Simulation summary

With rVV10+U, we obtain for BaNiZnAl2 (I4mm) a mean atomic volume of 21.6 Å3/atom. With AK13, we obtain for InAl3P2As2 (Amm2) (+3.6% uniaxial strain along [100], other dimensions held) a theoretical E_g^dir of 2.374 eV. Calculations on Ag4SiGeSe6 (Cm) with MACE-MPA-0 (machine-learned potential) (remark: without LO-TO splitting) yield an ω_max(Γ) of 389 cm^-1. With DFT-PBEsol, we obtain for HfNi2Si2 (I4/mmm) a ρ_0λ along c of 7.106 10⁻¹⁶ Ω m².